compound & symmetry & functional & Debye temperature Θ$_{D}$ from the average sound velocity [K] \\
\hline
Cu2AlBSe4 & I-4 & PBEsol & 336.0 \\
Y2GeC & R-3m & PBEsol & 378.5 \\
rhombohedral CdBe$_{6}$S$_{7}$ & R3m & PBEsol & 551.2 \\
orthorhombic CuRh$_{3}$Al$_{4}$ & Pmmm & PBEsol & 399.9 \\